Simulation summary

Calculations on an O atom (bonded to 1 In, 1 Ga and 1 Zn; 3.16 Å from the defect) at interstitial H (charge +1; as a hydroxyl; nearest metals Ga at 2.4 Å, Ga at 2.7 Å, Zn at 2.7 Å, Ga at 2.8 Å and Ga at 3.2 Å) in non-crystalline InGaZnO4 with LAK on r²SCAN geometries (remark: such values missed their lab check; a learned potential made the glass; includes a lasting rearrangement of the glass) yield a quadrupole coupling C_Q of ¹⁷O of 4.76 MHz.